Computed values

Rb₁₈Ti₄O₁₇ in No. 2 by r2SCAN => shear modulus 11 GPa, Young's modulus 29 GPa
CsGaTiGeO6 in C2 by r2SCAN => shear modulus 12 GPa, Young's modulus 27 GPa
Zn3Ga10GeAs14 in C2 by r2SCAN => shear modulus 35 GPa, Young's modulus 91 GPa
Ti₂Mo₂N₃ in No. 65 by PBEsol => shear modulus 152 GPa, Young's modulus 391 GPa